First-principles data

Calculations on the $\mathrm{S_{i}}$ defect in MoSi$_2$ (I4/mmm) (in equilibrium with S$_2$ at 1 bar, compound phases excluded) with r²SCAN (remark: not checked against measurements) yield a log₁₀ solubility of S (S/host atomic ratio) at 100 °C of -84.9, a log₁₀ solubility of S (S/host atomic ratio) at 400 °C of -49.2 and a log₁₀ solubility of S (S/host atomic ratio) at 800 °C of -32.6.